DFT results

When Cu2O (Pn-3m) is calculated with DFT (PBE), the B_0 is 110 GPa. Experimentally, Cu2O (Pn-3m) has a bulk modulus of 110 GPa (cuprite, low-temperature limit). We ran PET-OMAD-S (machine-learned potential) on B12P6As3BiSb2 (Pm, monoclinic) and found that its B_0 is 136 GPa.